Ca3GaN3 (Imm2) | r²SCAN | E_f -0.94 eV per atom
KAsF6 (R-3) | r2SCAN+rVV10 | computed min. direct gap 6.58 eV
TiN (P63/mmc) | r²SCAN | computed Eg 0.00 eV [experiment: TiN (rock-salt (B1), Fm-3m): band gap = 0 eV (a metal, no gap)]
LaMgSn (I4/mmm) | r²SCAN | magnetic moment 0.00 Bohr magnetons per atom